DFT results

TiMoN2 (space group P-6m2, No. 187), neutral point defect Mo_Ti, supercell size: 36 atoms; r2SCAN+rVV10; density of states N(E) averaged over approximately E_F ± 0.4 eV 0.262 states/eV per atom
cubic antiperovskite Cu3PdN; WC; density of states N(E) averaged over approximately E_F ± 0.4 eV 0.142 states/eV per atom
TaWMo2Se8 (space group Pmm2), neutral Se vacancy (next to 2 Mo and 1 Ta), 24-atom cell; PBE+D3(BJ); density of states N(E) averaged over approximately E_F ± 0.4 eV 0.234 states/eV per atom
Zr3Ta4C7 (space group C2/m), P substituting for C (next to 6 Ta), 14.3% P; LAK; density of states N(E) averaged over approximately E_F ± 0.4 eV 0.288 states/eV per atom